Calculated properties

| Compound | Space group | Case | Theory | Remark | Result |
|---|---|---|---|---|---|
| KScRu2O6 | Imm2 | (100) surface, 11.3 Å film | DFT-r2SCAN | - | mean distance to the nearest neighbour 2.019 Å; distance between the film's outermost nuclei 10.77 Å; shortest distance between two atoms 1.872 Å |
| monoclinic In4S3Se3 | Pm, #6 | ultrathin sheet, layer number N = 1 | r2SCAN+D3(BJ) | - | mean distance to the nearest neighbour 2.561 Å; height between the outermost atoms 11.77 Å; lattice constant a 3.864 Å; lattice constant b 9.586 Å |
| hexagonal Ag6LaBa2(10-10) surface | P6/mmm, #191 | film thickness 21.6 Å | DFT-r2SCAN | - | mean distance to the nearest neighbour 2.969 Å; distance between the film's outermost nuclei 19.21 Å; shortest distance between two atoms 2.688 Å |
| D019 InNi3(10-10) surface | - | film thickness 13.7 Å | DFT-PBEsol | - | mean distance to the nearest neighbour 2.474 Å; distance between the film's outermost nuclei 12.28 Å; shortest distance between two atoms 2.342 Å |
| trigonal Ag2SrTe2(10-11) surface | P-3m1, #164 | film thickness 7.1 Å | DFT-HSE06 | - | mean distance to the nearest neighbour 2.885 Å; distance between the film's outermost nuclei 4.425 Å; shortest distance between two atoms 2.769 Å |
| tetragonal TaMoVO6(100) surface | P-42_1m, #113 | film thickness 9.5 Å | DFT-r2SCAN | - | mean distance to the nearest neighbour 1.889 Å; distance between the film's outermost nuclei 9.760 Å; shortest distance between two atoms 1.790 Å |
| tetragonal Ga2AuRhSr(110) surface | P4/nmm, #129 | film thickness 8.7 Å | DFT-r2SCAN | - | mean distance to the nearest neighbour 2.640 Å; distance between the film's outermost nuclei 6.904 Å; shortest distance between two atoms 2.396 Å |
| Ni2SnAs | Pmmn | (001) surface, 6.5 Å film | DFT-r2SCAN | - | mean distance to the nearest neighbour 2.370 Å; distance between the film's outermost nuclei 4.942 Å; shortest distance between two atoms 2.278 Å |
| orthorhombic TiOCl | Pmmn, #59 | ultrathin sheet, 2 ML | r2SCAN+D3(BJ) | - | mean distance to the nearest neighbour 2.139 Å; height between the outermost atoms 12.45 Å; mean spacing of the layers 7.503 Å |
| triclinic Ta2CuO6(100) surface | P-1, #2 | film thickness 10.9 Å | DFT-HSE06 | not the ground state | mean distance to the nearest neighbour 1.860 Å; distance between the film's outermost nuclei 9.469 Å; shortest distance between two atoms 1.791 Å |
| monoclinic Ga3Ag3Ca(010) surface | P2_1/m, #11 | film thickness 8.7 Å | DFT-PBEsol | - | mean distance to the nearest neighbour 2.659 Å; distance between the film's outermost nuclei 7.121 Å; shortest distance between two atoms 2.551 Å |
| orthorhombic InCuAg4(010) surface | Amm2, #38 | film thickness 8.8 Å | DFT-r2SCAN | - | mean distance to the nearest neighbour 2.665 Å; distance between the film's outermost nuclei 7.505 Å; shortest distance between two atoms 2.408 Å |
| SrCuGa2Al | I-4m2 | (100) surface, 4.2 Å film | DFT-r2SCAN | - | mean distance to the nearest neighbour 2.583 Å; distance between the film's outermost nuclei 2.468 Å; shortest distance between two atoms 2.400 Å |
| monoclinic PtBa6S5(010) surface | C2/m, #12 | film thickness 6.7 Å | DFT-HSE06 | - | mean distance to the nearest neighbour 3.124 Å; distance between the film's outermost nuclei 4.344 Å; shortest distance between two atoms 3.107 Å |
| In2Pt | - | (101) slab, ≈11 Å thick, In → Al substitution at the outermost In sites | DFT-PBEsol | - | mean distance to the nearest neighbour 2.642 Å; height between the outermost atoms 8.381 Å; distance from a replaced site to the nearest atom of the rest of the film 2.484 Å |
| PdBa2Ge | - | (11-20) slab, ≈9-Å-thick layer with the outermost Pd substituted by Au, indices in the ordered crystal's lattice basis | DFT-PBEsol | - | mean distance to the nearest neighbour 2.879 Å; height between the outermost atoms 6.877 Å; distance from a replaced site to the nearest atom of the rest of the film 2.535 Å |